RuCp2 on bare RuAl(110), 1.00 intact molecules per nm²; vdW-DF2 (remark: partly dissociated, with a bond stretched by over 18%; at best metastable, as a reacted form is lower in r2SCAN+rVV10); shortest bond from adsorbate Ru to surface Ru 2.52 Å